Computed values

Sn6Si3Ge [R3m, no. 160]; PET-OMAD-S (machine-learned potential); bulk modulus K 51 GPa
NiIrCa [C2/m, no. 12], neutral Ca vacancy defect, 36-atom supercell; r2SCAN+SOC; density of electronic states g(E) within roughly 0.4 eV on either side of the Fermi level 0.767 states/eV per atom
ZnNi2Y [Pmma, no. 51], (001) slab, film 6.5 angstroms in thickness; DFT (LDA); calculated E_g 0.00 eV
TiYNO2 [I2_12_12_1, no. 24]; BLYP; calculated maximum bandgap in the neighbourhood of the Fermi energy 1.451 eV; calculated energy gap between occupied and unoccupied states 1.451 eV
Al3PtRhRu [Amm2, no. 38], (010) slab, film 8.3 angstroms in thickness; HSEsol; calculated E_g 0.00 eV
Sn2HfSc3C2 [P3m1, no. 156], (11-20) slab, film 8.3 angstroms in thickness; optB88-vdW; work function 3.15 eV
Li2KAsBr6 [R-3, no. 148], (11-20) slab, film 13.4 angstroms in thickness; DFT-PBEsol; E_vac − E_VBM 6.69 eV
Li2H6S3O [Cm, no. 8]; PBEsol+D3; electron effective mass 0.58 m_e